| Formula | Space group | Theory | Calculated band gap [eV] |
|---|---|---|---|
| YAgTe2 | P212121 | HISS | 1.57 |